First-principles data

KLiAgPS4 (I-4) by r2SCAN shifted to the HSE06 gap → refractive index for 589 nm light polarised normal to the c axis 2.25, index of refraction along c at a wavelength of 589 nm 2.18
Na4TmSc3Se8 (R-3m) by r2SCAN shifted to the HSE06 gap → refractive index for 589 nm light polarised normal to the c axis 2.75, index of refraction along c at a wavelength of 589 nm 2.47
Ba3Si4As6 (P21/m) by r2SCAN+rVV10 shifted to the HSE06 gap → index of refraction at 589 nm for light polarized perpendicular to the ab-plane 3.57, refractive index n along [010] at λ = 589 nm 3.66, a-axis refractive index at 589 nm 3.75
Nd2MoTe3O12 (Pnma) by r2SCAN+rVV10 shifted to the HSE06 gap → a-axis refractive index at 589 nm 2.06, refractive index n along [010] at λ = 589 nm 2.21, index of refraction along c at a wavelength of 589 nm 2.14
Cs2VF6 (Immm) by r2SCAN+U shifted to the HSE06 gap → a-axis refractive index at 589 nm 1.53, refractive index n along [010] at λ = 589 nm 1.53, index of refraction along c at a wavelength of 589 nm 1.51
CsLaMnCl6 (P312) by r2SCAN+U+rVV10 shifted to the HSE06 gap → refractive index for 589 nm light polarised normal to the c axis 1.67, index of refraction along c at a wavelength of 589 nm 1.64
TlUO3F (P21/m) by r2SCAN shifted to the HSE06 gap + spin-orbit coupling → refractive index at 56° from [001] at a wavelength of 589 nm 2.10, refractive index n along [010] at λ = 589 nm 2.13, principal refractive index at 589 nm (19° from a) 2.23
Ba2Mo2F11 (P3_2) by r2SCAN+U shifted to the HSE06 gap → refractive index for 589 nm light polarised normal to the c axis 1.61, index of refraction along c at a wavelength of 589 nm 1.60